Within hybrid DFT (HSE06), Cs2KZrF6 (#148) is found to have a calculated lowest direct bandgap of 1.94 eV.
KTlBeBr4 (#11) was studied in r2SCAN+rVV10, where its occupied Br 4p band centre relative to the VBM equals -1.32 eV.